Q: What does r²SCAN give for Ag on Zn's site next to Al on Zn's site in wurtzite ZnO [P63mc] (charge 0) (remark: such values missed their lab check, which had only other elements)?
A: The initial-state chemical shift of the zinc 2p binding energy for one atom 2.8 Å from the centre of the defect, referenced to the perfect lattice is 0.09 eV, the initial-state chemical shift of the zinc 2p binding energy for one atom 4.2 Å from the centre of the defect, referenced to the perfect lattice is 0.27 eV, the Zn 2p BE(defective) − BE(pristine), initial state only, 2-atom mean for the lower-valued of 2 kinds of site at 4.3 Å from the defect centre is -0.16 eV, the initial-state ΔE$_B$(Zn 2p) w.r.t. perfect crystal (avg. of 3 atoms at r = 4.3 Å from defect center, higher-valued of 2 site types at this r) is 0.26 eV and the initial-state chemical shift of the zinc 2p binding energy for one atom 4.9 Å from the centre of the defect, referenced to the perfect lattice is -0.21 eV.